When a single W adatom on Ru(0001) with 0.25 ML Sn substituted into the top layer is calculated with PBEsol (remark: the added element's arrangement is assumed), the distance to the nearest Ru atom (at the easiest hop's saddle) is 2.19 Å, the height above the clean surface's outermost atom (at the easiest hop's saddle) is 1.18 Å, the Bader charge (at the easiest hop's saddle) is 0.36 e and the magnitude of its Hirshfeld spin moment (at the easiest hop's saddle) is 0.00 μB.